Calculated properties

Sc6CoTe2 [P-62m] was studied in PBE, where its theoretical energy band gap equals 0.00 eV.
barium yttrium copper oxide (Ba2YCu3O8) [P4/mmm, #123] (biaxial ε∥ = +0.75%, (100) plane) was studied in PBEsol, where its theoretical energy band gap equals 0.00 eV.
Within PBE, intermetallic Au3Ag3Sn2 [P-6m2, #187] (in the Au3Cu3Sn2 lattice) is found to have a theoretical energy band gap of 0.00 eV.
gallium aluminum nitride (Ga5AlN6) [R3, #146] (ε_[0001] = +1.6%, uniaxial) was studied in HSE06@PBE, where its theoretical energy band gap equals 3.17 eV.
tantalum niobium titanium carbide (Ta2Nb3TiC6) [Pm, #6] was studied in PBE, where its theoretical energy band gap equals 0.00 eV.
strontium zirconium oxide (SrZrO3) [Pm-3m, #221] (in the SrTiO3 lattice) was studied in GW (G0W0 from PBE), where its theoretical energy band gap equals 5.29 eV.
Fe [I4/mmm, #139] (+1.6% strain along the [100] axis, no transverse cell relaxation) was studied in r2SCAN, where its theoretical energy band gap equals 0.00 eV. Experiment gives unstrained Fe (Im-3m) a band gap of 0 eV (a metal, no gap).
Within HSE06@PBE, magnesium cadmium oxide (MgCd5O6) [Cm, #8] is found to have a theoretical energy band gap of 1.36 eV.